Simulation summary

Compound; Method; Remark; Result
a single Ir adatom at an A step (with a square microfacet), with Ta in every second site of its edge, of Ir(111); transition-state theory on RPBE with r²SCAN+rVV10's prefactor; "the same calculation in r2SCAN+rVV10 missed its lab check on barriers; the added element's arrangement is assumed; the prefactor is assumed, and may be tenfold off"; "rate per path of descending the step by exchange (25 °C) 49 s⁻¹; rate per path of descending the step by exchange (100 °C) 6900 s⁻¹; rate per path of descending the step by exchange (250 °C) 1.9e+06 s⁻¹; rate per path of descending the step by exchange (400 °C) 4.4e+07 s⁻¹"
lone copper adatom at a B step on Cu(111) whose edge has cobalt in every second site; transition-state theory on r²SCAN+rVV10 with PBEsol's prefactor; "this method missed its lab check on barriers; the added element's arrangement is assumed; the prefactor is assumed, and may be tenfold off"; rate per path of descending the step by exchange (25 °C) 9.2e+10 s⁻¹
a single Rh adatom at a B step (with a triangular microfacet), with Cu in every second site of its edge, of Rh(111); transition-state theory on PBEsol; "the same calculation in r2SCAN+rVV10 missed its lab check on barriers; the adatom is metastable, as it's lower once it enters or rearranges the surface; the added element's arrangement is assumed; the prefactor is assumed, and may be tenfold off; only a scale, as the barrier is under 3 kT"; rate per path of descending the step by exchange (400 °C) 1.9e+11 s⁻¹